DFT results

r2SCAN+rVV10//rev-vdW-DF2 run on the reaction Al(N(CH3)2)2(acac)* → Al(N(CH3)2)(acac)* + N(CH3)2* on Al/Ir-terminated IrAl(110), acac: acetylacetonate (remark: this method puts whole depositions too far uphill) finished: energy change of the surface reaction, each species adsorbed on its own = -0.23 eV
rev-vdW-DF2//r2SCAN+rVV10 run on Si(100)-(2×1) with two H per dimer, one on each dimer atom, reaction SiMe3(NMe2) → SiMe3* + NMe2* (opening one of the surface's Si-Si bonds; SiMe3(NMe2) = (dimethylamino)trimethylsilane), surface cell area 1.18 nm² (remark: not checked against measurements) finished: reaction energy before product desorption, relative to the separated reactants = -0.01 eV
RPBE//rev-vdW-DF2 run on the reaction COH* → CO* + H* on Si-terminated tetragonal MoSi2(112) (remark: not checked against measurements) finished: energy change of the surface reaction, each species adsorbed on its own = -0.51 eV
r2SCAN+rVV10 run on β-Si3N4(0001) surface terminated with 6.0 OH nm⁻² and 6.0 NH nm⁻², reaction O-[C4H12NSi]* + MoO2Cl2 → O-MoOCl2(O[C4H12NSi])* at a full inhibitor layer of bis(dimethylamino)dimethylsilane (bound by SiMe2(NMe2)2 + H* → SiC4H12N* + C2H7N; 2.0 per nm²), surface cell area 1.50 nm² (remark: not checked against measurements; the slab has a lower form) finished: reaction energy before product desorption, relative to the separated reactants = -0.48 eV